DFT results

Q: What does r²SCAN+rVV10 give for AuI₅ (#15)?
A: The gold 5d occupation number per atom is 9.4, the normalized first moment of the occupied Au 5d projected density of states about the VBM is -4.29 eV, the iodine 5p occupation number per atom is 5.1 and the normalized first moment of the occupied I 5p projected density of states about the VBM is -1.96 eV.

Q: What does r²SCAN shifted to the HSE06 gap + spin-orbit coupling give for RaPaO₂N (#123)?
A: The threshold energy for direct absorption of 1 per micrometer is 3.95 eV, the calculated absorption onset relative to the band gap is 0.99 eV, the threshold energy for direct absorption of 10 per micrometer is 4.36 eV, the α_dir(589 nm) is 0.00 per μm and the ideal solar cell efficiency for a 0.5 μm thick absorber with direct absorption only is 0.6 %.

Task: estimate the DFT (r2SCAN) result for SrGeP₂ (#15).
Answer: V/N 24.3 Å³/atom

Task: estimate the r²SCAN+rVV10 result for HgBiSb (#11).
Answer: resistivity × MFP, worst axis 57.5 ×10⁻¹⁶ Ω m²

Task: estimate the DFT (r2SCAN) result for Y₄IrZn₃ (#123).
Answer: real dielectric function ε_1(633 nm) -3.3 and imaginary part of the relative permittivity at 633 nm 15

Q: What does DFT (r2SCAN) give for post-perovskite CaSnO₃?
A: The elastic tensor component C11 is 365 GPa, the elastic tensor component C12 is 64.4 GPa, the elastic tensor component C13 is 50.6 GPa, the elastic tensor component C22 is 228 GPa, the elastic tensor component C23 is 111 GPa and the elastic tensor component C33 is 309 GPa.

Task: estimate the r²SCAN + spin-orbit coupling result for Rb₂PbGeO₄ (#59).
Answer: hole-band spin splitting 0.00 meV, α (VB spin splitting) 0.00 eV Å, conduction-electron spin splitting 0.00 meV and conduction-band spin-splitting constant α 0.00 eV Å

Q: What does DFT (r2SCAN) give for CaPt2Ga (R-3m)?
A: The Fermi-level density of states is 0.38 per eV per atom.

Task: estimate the DFT (r2SCAN) result for EuH2 (Pnma).
Answer: elastic tensor component C44 29.0 GPa, elastic tensor component C55 32.6 GPa and elastic tensor component C66 29.7 GPa

Task: estimate the r²SCAN + spin-orbit coupling result for CaZnO2 (Pna21).
Answer: r2SCAN E_g w/ SOC 2.72 eV

Q: What does DFT (r2SCAN) give for Hf3Mn2Cu (P4/mmm)?
A: The Bader partial charge averaged over Hf sites is 1.01 e, the Bader partial charge averaged over Mn sites is -0.87 e and the Bader partial charge averaged over Cu sites is -1.27 e.

Q: What does DFT (r2SCAN) give for Yb₅Ag₃ (#140)?
A: The T_vis of a 10 nm film is 34 %, the width of the hyperbolic frequency range is 0.00 eV and the mean interband ε″ (800–2500 nm) is 46.

Q: What does DFT (r2SCAN) give for LiLa3GeS7 (P63)?
A: The sulfur 3p occupation number per atom is 4.7 and the normalized first moment of the occupied S 3p projected density of states about the VBM is -1.95 eV.

Task: estimate the DFT (r2SCAN) result for La₃Ge₂Cl (#71).
Answer: average Bader volume per La atom 24.8 Å³, average Bader volume per Ge atom 37.7 Å³ and average Bader volume per Cl atom 28.6 Å³

Task: estimate the DFT (r2SCAN) result for Na₄Tl₃InO₈ (#166).
Answer: Bader partial charge averaged over Na sites 0.87 e, Bader partial charge averaged over Tl sites 1.50 e, Bader partial charge averaged over In sites 1.88 e and Bader partial charge averaged over O sites -1.23 e

Task: estimate the r²SCAN+rVV10 result for Li₄I₂BrCl (#31).
Answer: electron effective mass m_n* (density of states) 0.41 m0, effective density of states at the conduction band edge at 300 K 6.6e+18 cm⁻³, E_CB2 − E_CB1 0.92 eV, effective mass of holes 1.2 m0, density of states effective mass of holes 3.1 m0 and N_V (300 K) 1.4e+20 cm⁻³

Task: estimate the DFT (r2SCAN) result for Ho₂Pt (#62) (remark: 4f levels left out).
Answer: bandgap calculated with spin–orbit coupling (SOC) 0.00 eV

Q: What does DFT (r2SCAN) give for Cr₂GeC (#166)?
A: The V_zz(Cr) is 0.23 ×10²¹ V/m², the η of the EFG at Cr is 0.00, the magnitude of the Cr quadrupole coupling constant is 0.848 MHz, the highest zero-field quadrupole resonance frequency of the Cr nuclei is 0.424 MHz, the V_zz(Ge) is -18.9 ×10²¹ V/m² and the η of the EFG at Ge is 0.00.

Task: estimate the DFT (r2SCAN) result for HfZr₂P₂ (#127).
Answer: absorption cross section per particle volume (C_abs/V) for a small sphere immersed in water, 400 to 700 nm 15 μm²/μm³ and absorption cross section per particle volume (C_abs/V) for a small sphere immersed in water, 700 to 1350 nm 5.0 μm²/μm³

Q: What does DFT (r2SCAN) give for TiVMn₂ (#225)?
A: The calculated band gap E_g is 0.00 eV.

Q: What does DFT (r2SCAN) give for Ta4C3 (C2/m)?
A: The real dielectric function ε_1(633 nm) is 1.4 and the imaginary part of the relative permittivity at 633 nm is 23.

Q: What does DFT (r2SCAN) give for LaNi₄Ag (#216)?
A: The mean atomic spin moment of nickel including its induced spin density is 0.37 μB.

Q: What does DFT (r2SCAN) give for MoCrSi₄ (#12)?
A: The imaginary dielectric function ε_2 (interband only) at 3 eV is 20 and the imaginary dielectric function ε_2 (interband only) at 5 eV is 24.

Task: estimate the r²SCAN+rVV10 result for La₂YInN (#123).
Answer: shear modulus μ 51.0 GPa, E 125 GPa, Poisson's ratio σ 0.23, crystal density 6.50 g/cm3, hydrostatic bulk modulus 77.5 GPa and universal anisotropy 0.22

Task: estimate the DFT (r2SCAN) result for RaAg2O4 (I41/a).
Answer: magnitude of the O quadrupole coupling constant 8.48 MHz and highest zero-field quadrupole resonance frequency of the O nuclei 2.31 MHz

Q: What does hybrid DFT (HSE06) give for Cs₃AgCd₂F₉ (#164)?
A: The calculated E_g^dir is 1.39 eV.

Task: estimate the DFT (r2SCAN) result for VMoAl (Cmcm).
Answer: ΔH_f -0.24 eV atom⁻¹

Q: What does DFT (r2SCAN) give for Ca3NpN4 (I4/mmm)?
A: The net magnetization is 0.00 Bohr magnetons per atom.

Q: What does r²SCAN+rVV10 give for Ca2InGaSe5 (Cmc21)?
A: The indium 5s occupation number per atom is 1.0, the normalized first moment of the occupied In 5s projected density of states about the VBM is -5.69 eV, the indium 5p occupation number per atom is 1.6, the gallium 4s occupation number per atom is 1.0, the normalized first moment of the occupied Ga 4s projected density of states about the VBM is -7.12 eV and the gallium 4p occupation number per atom is 1.8.

Q: What does hybrid DFT (HSE06) give for Tl₃Tm₃US₈ (#166) (remark: 4f levels left out)?
A: The calculated E_g^dir is 2.08 eV.

Q: What does DFT (r2SCAN) give for Mg4NiCu2 (R-3m)?
A: The imaginary dielectric function ε_2 (interband only) at 3 eV is 8.6 and the imaginary dielectric function ε_2 (interband only) at 5 eV is 3.2.

Q: What does DFT (r2SCAN) give for La₂RhCuGe₂ (#187)?
A: The ħω_p is 3.73 eV, the square root of the mean-square Fermi velocity is 3.82 ×10⁵ m/s, the ρ_0λ product is 15.3 ×10⁻¹⁶ Ω m², the ω_p,min is 2.01 eV, the ħω_p (max) is 4.34 eV and the ρ_0λ along the best axis is 12.5 ×10⁻¹⁶ Ω m².